Calculations on an Au substitutional on Nb (Au$_\text{Nb}$) in fergusonite lanthanum niobate (1 in every 4 substituted) with r2SCAN (remark: doubtful: the cells may differ in a second way, such as a distortion that only some of them made, so their differences needn't come from the stated change) yield a substitution energy E$_{sub}$ of 12.4 eV. With PBEsol, we obtain for a neutral N monovacancy (V$_\text{N}$) (site 3 of 3) in tetragonal ordered In$_{0.4}$Al$_{0.6}$N [I-4m2] (supercell of 50 atoms) a calculated largest E$_{g}$ near the Fermi energy of 1.961 eV and a calculated HOMO-LUMO gap of 0.000 eV. Calculations on monoclinic Sc$_{4}$H$_{11}$F [Cm] with r2SCAN yield a length of lattice vector a of 13.85 Å, a cell parameter along the b axis of 3.292 Å and a lattice parameter c of 6.033 Å. Calculations on the (100) surface of orthorhombic In$_{2}$TiO$_{3}$ [Pnma] (d$_{slab}$ = 17.9 Å) with HSE06 yield a calculated minimum direct energy gap of 1.712 eV.